Simulation summary

| crystal | symmetry | theory | N(E) within ~0.2 eV of EF [states/eV per atom] | mean carrier speed at the Fermi energy [10⁵ m/s] |
|---|---|---|---|---|
| Mo2Zn | P-3m1 | r2SCAN meta-GGA | 0.344 | 5.994 |